DFT results

RPBE on rescaled r²SCAN geometries gives Ar trapped at a vacancy of Ti in TiC in Fm-3m (Ar next to 5 Ti and 9 C, host C displaced off the lattice sites) (remark: not checked against measurements; the lowest interstitial has a host atom off its site, which may take a high barrier to reach; the lone vacancy reconstructs, with host C displaced off the lattice sites) a binding energy of interstitial Ar to the vacancy (positive if they attract, without zero-point energy) of 3.74 eV and a binding energy of interstitial Ar to the vacancy (positive if they attract, with zero-point energy from r2SCAN) of 3.75 eV.